Simulation summary

transition-state theory on r2SCAN+rVV10 predicts that the reaction MoCp2H2 → MoH2(C5H5)* + C5H5* (MoCp2H2 = bis(cyclopentadienyl)dihydridomolybdenum) at a full inhibitor layer of aniline (bound by aniline → C6H6N* + ½ H2; 4.5 per nm²) on bare TiN(100) slab (in-plane cell area 1.78 nm², pressure of the gas 10 Pa) (remark: not checked against measurements; from a constrained structure, not a true saddle; the inhibitors move aside, over an unknown barrier; with estimated vibrations) has a log10 of the reaction probability per impingement at T = 250 °C of -43.3.
transition-state theory with Eckart tunneling on ωB97M-V//ωB97X-D3(BJ) predicts that the gas-phase ligand exchange TaF5 + SiH2Cl2 → TaClF4 + SiH2ClF (remark: not checked against measurements) has a log₁₀ reaction probability per collision (100 °C, high-pressure limit) of -9.5, a log₁₀ reaction probability per collision (200 °C, high-pressure limit) of -8.6, a log₁₀ reaction probability per collision (300 °C, high-pressure limit) of -8.0 and a log₁₀ reaction probability per collision (400 °C, high-pressure limit) of -7.6.
transition-state theory on rev-vdW-DF2//r2SCAN+rVV10 predicts that the reaction Mo(C6H6)2 → Mo(C6H6)* + C6H6 at a full inhibitor layer of (dimethylamino)trimethylsilane (bound by SiMe3(NMe2) + H* → SiC3H9* + C2H7N; 2.7 per nm²), less one molecule per cell, on amorphous Al2O3 with 7.2 OH per 100 Å² of surface (in-plane cell area 1.11 nm², pressure of the gas 10 Pa) (remark: not checked against measurements; a structure isn't fully relaxed; from a constrained structure, not a true saddle; one patch of a glass that a learned potential made; the slab has a lower form; the true top may be higher; with estimated vibrations) has a log10 of the reaction probability per impingement at T = 250 °C of -14.8.
transition-state theory on rev-vdW-DF2//r2SCAN+rVV10 predicts that the reaction [C4H9S]* + MoCl5 → Cl* + [C4H9S]MoCl4 at a full inhibitor layer of butanethiol (bound by BuSH + OH* → C4H9S* + H2O; 5.7 per nm²), less one molecule per cell, on native cobalt oxide, modelled as wurtzite CoO(0001) with 5.7 bridging OH/nm² (in-plane cell area 1.40 nm², pressure of the gas 10 Pa) (remark: not checked against measurements; from a constrained structure, not a true saddle; its electronic state is in doubt; the top may be a constrained point on the way into the layer; this method nearly closes the oxide's gap; with estimated vibrations) has a log10 of the reaction probability per impingement at T = 400 °C of -8.9.
transition-state theory with Eckart tunneling on ωB97M-V//ωB97X-D3(BJ) predicts that the protonolysis reaction WOCl4(g) + N2H4(g) → WO(NH2NH)Cl3(g) + HCl(g) (remark: this method missed its lab check on rates; overstated, as the saddle lies below the reactants) has a log₁₀ reaction probability per collision (100 °C, high-pressure limit) of -3.5, a log₁₀ reaction probability per collision (200 °C, high-pressure limit) of -3.9, a log₁₀ reaction probability per collision (300 °C, high-pressure limit) of -4.2 and a log₁₀ reaction probability per collision (400 °C, high-pressure limit) of -4.3.
transition-state theory with Eckart tunneling on ωB97M-V//ωB97X-D3(BJ) gives the gas-phase reaction C6H5NH2 + SiH(NH2)3 → H2 + Si(NH2)3(NHC6H5) (second reactant: a molecular model of a hydride on nitride; surface modeled: silicon nitride) (remark: not checked against measurements) a log₁₀ reaction probability per collision (100 °C, high-pressure limit) of -25.4, a log₁₀ reaction probability per collision (200 °C, high-pressure limit) of -21.7, a log₁₀ reaction probability per collision (300 °C, high-pressure limit) of -19.1 and a log₁₀ reaction probability per collision (400 °C, high-pressure limit) of -17.3.
transition-state theory with Eckart tunneling on ωB97M-V//ωB97X-D3(BJ) predicts that the gas-phase abstraction Ta((CH3)3CN)(N(CH3)2)3 + H → Ta((CH3)3CN)(CH3NCH2)(N(CH3)2)2 + H2 (remark: not checked against measurements) has a log₁₀ reaction probability per collision (100 °C, high-pressure limit) of -3.8, a log₁₀ reaction probability per collision (200 °C, high-pressure limit) of -3.4, a log₁₀ reaction probability per collision (300 °C, high-pressure limit) of -3.1 and a log₁₀ reaction probability per collision (400 °C, high-pressure limit) of -2.8.
transition-state theory with Eckart tunneling on ωB97M-V//ωB97X-D3(BJ) gives the gas-phase reaction CH3CH2OH + cyclo[OSiH2OSiH2] → CH3CH2OSiH2OSiH2OH (second reactant: a molecular model of a siloxane ring of two Si; surface modeled: silica) (remark: not checked against measurements) a log₁₀ reaction probability per collision (100 °C, high-pressure limit) of -8.4, a log₁₀ reaction probability per collision (200 °C, high-pressure limit) of -7.8, a log₁₀ reaction probability per collision (300 °C, high-pressure limit) of -7.3 and a log₁₀ reaction probability per collision (400 °C, high-pressure limit) of -7.0.
transition-state theory on optB88-vdW//r2SCAN+rVV10 gives the reaction Hf(NO3)4 → HfN3O10* + O* + NO* (in which further bonds part too) on bare W(110) slab (in-plane cell area 1.13 nm², pressure of the gas 10 Pa) (remark: r2SCAN+rVV10 missed its lab check on sticking probabilities; a lower, reacted state exists; an upper limit; no saddle was found) a log10 of the reaction probability per impingement at T = 250 °C of 0.0.
transition-state theory on optB88-vdW//r2SCAN+rVV10 predicts that the reaction [C4H9S]* + MoCl5 → Cl* + [C4H9S]MoCl4 at a full inhibitor layer of butanethiol (bound by BuSH → C4H9S* + ½ H2; 6.1 per nm²) on bare Cu(111) slab (in-plane cell area 1.48 nm², pressure of the gas 10 Pa) (remark: not checked against measurements; a higher saddle may lie on the way; an inhibitor lifts off the surface, over an unknown barrier; from a constrained structure, not a true saddle; includes a rearrangement of the surface; the top may be a constrained point on the way into the layer; with estimated vibrations) has a log10 of the reaction probability per impingement at T = 400 °C of -15.0.
transition-state theory on r2SCAN+rVV10 predicts that the reaction [C2H6N]* + HfCl4 → Cl* + [C2H6N]HfCl3* at a full inhibitor layer of (dimethylamino)trimethylsilane (bound by SiMe3(NMe2) → SiC3H9* + C2H6N*; 0.8 per nm²) on bare amorphous HfO2 surface (in-plane cell area 1.19 nm², pressure of the gas 10 Pa) (remark: not checked against measurements; a higher saddle may lie on the way; an upper limit; one patch of a glass that a learned potential made; with estimated vibrations) has a log10 of the reaction probability per impingement at T = 250 °C of 0.0.
transition-state theory with Eckart tunneling on ωB97M-V//ωB97X-D3(BJ) gives gas-phase ligand exchange between GaF3 and AlH3 to form GaHF2 and AlH2F (remark: not checked against measurements; in ωB97M-V at 300 °C it's limited by collisions, so only an upper bound; overstated, as the saddle lies below the reactants; the pair may be trapped as a complex) a log₁₀ reaction probability per collision (100 °C, high-pressure limit) of 0.0, a log₁₀ reaction probability per collision (200 °C, high-pressure limit) of 0.0, a log₁₀ reaction probability per collision (300 °C, high-pressure limit) of 0.0 and a log₁₀ reaction probability per collision (400 °C, high-pressure limit) of 0.0.
transition-state theory on r2SCAN+rVV10 gives the reaction N-H* + SiH2I2 → N-SiH2I* + HI on amorphous Si3N4 film surface with NH2 and NH site densities of 4.3 and 4.3 nm⁻², respectively (in-plane cell area 1.16 nm², pressure of the gas 10 Pa) (remark: this method missed its lab check on sticking probabilities; its edge-sharing tetrahedra may be unusually reactive; one patch of a glass that a learned potential made; the slab has a lower form) a log10 of the reaction probability per impingement at T = 250 °C of -1.6.
transition-state theory on rev-vdW-DF2//r2SCAN+rVV10 predicts that the reaction MoCl5 → MoCl4* + Cl* at a full inhibitor layer of 1,2,4-triazole (bound by triazole → C2H3N3*; 2.6 per nm²), less one molecule per cell, on bare Mo(110) slab (in-plane cell area 1.54 nm², pressure of the gas 10 Pa) (remark: not checked against measurements; an upper limit; with estimated vibrations) has a log10 of the reaction probability per impingement at T = 400 °C of 0.0.
transition-state theory on rev-vdW-DF2//r2SCAN+rVV10 predicts that the reaction [C4H9O3P]H* + Hf(NMe2)4 → [C4H9O3P]Hf(NMe2)3* + HNMe2 (Hf(NMe2)4 = tetrakis(dimethylamido)hafnium) at a full inhibitor layer of butylphosphonic acid (bound by BuPO3H2 + OH* → PC4H10O3* + H2O; 3.4 per nm²), less one molecule per cell, on amorphous SiO2 with 4.1 OH per 100 Å² of surface (in-plane cell area 1.45 nm², pressure of the gas 10 Pa) (remark: not checked against measurements; an upper limit; one patch of a glass that a learned potential made; the slab has a lower form; with estimated vibrations) has a log10 of the reaction probability per impingement at T = 250 °C of 0.0.
transition-state theory with Eckart tunneling on ωB97M-V//ωB97X-D3(BJ) gives the gas-phase protolysis RuOF4 + HCl → RuOClF3 + HF (remark: this method missed its lab check on rates; part of the path wasn't followed, so the barrier may be higher) a log₁₀ reaction probability per collision (100 °C, high-pressure limit) of -9.9, a log₁₀ reaction probability per collision (200 °C, high-pressure limit) of -8.6, a log₁₀ reaction probability per collision (300 °C, high-pressure limit) of -7.7 and a log₁₀ reaction probability per collision (400 °C, high-pressure limit) of -7.1.